With r²SCAN, we obtain for HfMoN2 (space group Pnma) a Hf 5d electron count per atom (filled states) of 2.2, an occupied Hf 5d band centre relative to E_F of -5.22 eV, a Mo 4d electron count per atom (filled states) of 4.6, an occupied Mo 4d band centre relative to E_F of -4.12 eV, a N 2p electron count per atom (filled states) of 4.1 and an occupied N 2p band centre relative to E_F of -5.77 eV.
Calculations on MnTi(PO4)2 (space group P21/m) with r2SCAN+U yield a Mn 3d electron count per atom (filled states) of 5.1, a Mn 3d-band center vs. VBM (occupied states) of -2.19 eV, a Ti 3d electron count per atom (filled states) of 1.9, a Ti 3d-band center vs. VBM (occupied states) of -5.01 eV, a P 3p electron count per atom (filled states) of 1.0 and a P 3p-band center vs. VBM (occupied states) of -6.54 eV.
Calculations on Tl₂GeI₂Cl₂ (space group I4/mmm) with r2SCAN+rVV10 yield an I 5p electron count per atom (filled states) of 5.2, an I 5p-band center vs. VBM (occupied states) of -2.30 eV, a Cl 3p electron count per atom (filled states) of 5.4 and a Cl 3p-band center vs. VBM (occupied states) of -3.98 eV.
With r²SCAN, we obtain for GdCu4Ag (space group F-43m) an Ag 4d electron count per atom (filled states) of 9.8 and an occupied Ag 4d band centre relative to E_F of -5.10 eV.
With r2SCAN+U, we obtain for NaBiCu₂O₄ (space group P4/nmm) a Bi 6s electron count per atom (filled states) of 1.6, a Bi 6s-band center vs. VBM (occupied states) of -8.70 eV, a Bi 6p electron count per atom (filled states) of 1.6, a Bi 6p-band center vs. VBM (occupied states) of -3.42 eV, a Cu 3d electron count per atom (filled states) of 9.2 and a Cu 3d-band center vs. VBM (occupied states) of -3.91 eV.
With r2SCAN+rVV10, we obtain for RuBi₄Cl₂ (space group I4/m) a Ru 4d electron count per atom (filled states) of 7.5, a Ru 4d-band center vs. VBM (occupied states) of -1.95 eV, a Bi 6s electron count per atom (filled states) of 1.9, a Bi 6s-band center vs. VBM (occupied states) of -10.39 eV, a Bi 6p electron count per atom (filled states) of 2.8 and a Bi 6p-band center vs. VBM (occupied states) of -2.64 eV.
With r²SCAN, we obtain for La₂Ni₈Sb (space group Amm2) a Sb 5s electron count per atom (filled states) of 1.5, an occupied Sb 5s band centre relative to E_F of -10.54 eV, a Sb 5p electron count per atom (filled states) of 3.7 and an occupied Sb 5p band centre relative to E_F of -4.09 eV.
With r²SCAN, we obtain for BaLaCuSi₃ (space group Fmmm) a Ba 5p electron count per atom (filled states) of 5.9, an occupied Ba 5p band centre relative to E_F of -13.40 eV, a La 5d electron count per atom (filled states) of 2.2, an occupied La 5d band centre relative to E_F of -2.21 eV, a La 4f electron count per atom (filled states) of 0.1 and an occupied La 4f band centre relative to E_F of -1.83 eV.